First-principles data

formula & space group & functional & result \\
\hline
Ni$_{4}$As$_{3}$Se$_{5}$ & R3 & DFT-r2SCAN & magnetization M 0.06 Bohr magnetons per atom \\
Sr2TaIr4Ge3 & P-4m2 & DFT-r2SCAN & 5d-projected electron count per Ta site in the occupied bands 3.9; occupied Ta 5d band center relative to the Fermi level -3.22 eV; 5d-projected electron count per Ir site in the occupied bands 8.2; occupied Ir 5d band center relative to the Fermi level -3.17 eV; 4s-projected electron count per Ge site in the occupied bands 1.5; occupied Ge 4s band center relative to the Fermi level -9.57 eV \\
Sr$_{3}$Pt$_{2}$P$_{4}$ & C2/m & DFT-r2SCAN & D(E$_{F}$) 0.39 per eV per atom \\
MgSc$_{2}$V$_{2}$O$_{8}$ & C2 & r²SCAN+U & mean Bader basin volume V$_{Bader}$ of Mg 5.5 Å^3; mean Bader basin volume V$_{Bader}$ of Sc 8.8 Å^3; mean Bader basin volume V$_{Bader}$ of V 7.0 Å^3; mean Bader basin volume V$_{Bader}$ of O 15.8 Å^3 \\
Sc3RhPdPtGa3 & P-6 & DFT-r2SCAN & plasma frequency ω$_{p}$ 3.05 eV; root-mean-square Fermi velocity 2.94 ×10⁵ m/s; figure of merit ρ$_{0λ}$ 18.1 ×10⁻¹⁶ Ω m²; lowest Drude plasma frequency 3.01 eV; maximum plasma frequency 3.14 eV; figure of merit ρλ along the optimal transport axis 15.3 ×10⁻¹⁶ Ω m² \\
RbSb(CO$_{3}$)$_{2}$ & C2/c & DFT-r2SCAN & r²SCAN energy gap without spin-orbit interaction 4.84 eV \\
Ta$_{2}$Mn$_{3}$Si & P6$_{3}$/mmc & DFT-r2SCAN & electric field gradient V$_{zz}$ at Ta -2.29 ×10²¹ V/m²; EFG asymmetry (Ta) 0.00; absolute value of eQV_zz/h at the tantalum nucleus 175 MHz; highest nuclear quadrupole resonance frequency of tantalum 37.6 MHz; electric field gradient V$_{zz}$ at Mn -4.11 ×10²¹ V/m²; EFG asymmetry (Mn) 0.65 \\
Mn2Rh9Cu & P4/mmm & DFT-r2SCAN & average volume per atom 13.6 Å³ per atom \\
CoSb2O6 & P42/mnm & r²SCAN+U & absolute value of eQV_zz/h at the antimony nucleus 52.9 MHz; highest nuclear quadrupole resonance frequency of antimony 15.3 MHz \\
HfTi$_{2}$Ru$_{3}$ & P4/mmm & DFT-r2SCAN & volume-normalised absorption cross-section of a small spherical particle in water over 400–700 nm 6.9 μm²/μm³; volume-normalised absorption cross-section of a small spherical particle in water over 700–1350 nm 3.3 μm²/μm³ \\
Ac5GaTe8 & I-4 & r²SCAN+rVV10 & average Bader charge of Ga 0.47 e; average Bader charge of Ac 1.88 e; average Bader charge of Te -1.24 e \\
WO(PO4) & C2/c & r²SCAN+U & distance between the nearest phosphorus and oxygen atoms 1.53 Å; distance between the nearest tungsten and oxygen atoms 1.89 Å \\
Rb$_{4}$P$_{2}$Se$_{9}$ & C2/c & r²SCAN+rVV10 & m$_{e}$* (DOS) 2.9 m₀; N$_{c}$ at room temperature 1.3e+20 cm^-3; energy separation to the next conduction band 0.05 eV; hole mass 5.8 m₀; hole density-of-states effective mass 7.4 m₀; effective DOS N$_{v}$ (T = 300 K) 5e+20 cm^-3 \\
La$_{3}$Ir$_{2}$Si$_{3}$ & Cmcm & DFT-r2SCAN & mean imaginary part of the interband dielectric function from 800 to 2500 nm 34 \\
Zn$_{4}$Ga$_{3}$ & Immm & DFT-r2SCAN & mean Bader basin volume V$_{Bader}$ of Zn 14.7 Å^3; mean Bader basin volume V$_{Bader}$ of Ga 16.8 Å^3 \\
CsAg$_{7}$S$_{4}$ & P4/n & DFT-r2SCAN & average Bader charge of Cs 0.82 e; average Bader charge of Ag 0.33 e; average Bader charge of S -0.79 e \\